Calculations on HfSiO<sub>4</sub> (hafnium silicate) in F-43m with r2SCAN yield a crystal density of 3.278 g cm⁻³, a mean distance to the closest neighbouring atom of 1.670 angstrom, a cell length a of 8.185 angstrom and an average Hf-site bond length (4 nearest neighbors) of 1.924 angstrom. Experimentally, HfSiO4 (tetragonal, I41/amd) has a density of 7 g/cm³ (298 K).
Calculations on MgB<sub>2</sub>I<sub>8</sub> in P-3m1 with PBE+D3(BJ) yield a crystal density of 4.086 g cm⁻³, a mean distance to the closest neighbouring atom of 2.313 angstrom, a cell length a of 7.561 angstrom, a c-axis length of 8.709 angstrom and an avg. 1NN shell distance (I site) of 2.262 angstrom.
Calculations on La<sub>2</sub>LuAl<sub>3</sub>O<sub>9</sub> in P-3m1 with r2SCAN yield a crystal density of 7.142 g cm⁻³, a mean distance to the closest neighbouring atom of 2.020 angstrom, a cell length a of 5.300 angstrom, a c-axis length of 6.477 angstrom and an average Lu-site bond length (12 nearest neighbors) of 2.626 angstrom.
With r2SCAN, we obtain for ordered Hf<sub>0.25</sub>Ti<sub>0.75</sub>O<sub>2</sub> in I4/mmm a crystal density of 6.486 g cm⁻³, a mean distance to the closest neighbouring atom of 2.097 angstrom, a cell length a of 4.868 angstrom, a c-axis length of 9.727 angstrom and an average Ti-site bond length (8 nearest neighbors) of 2.094 angstrom.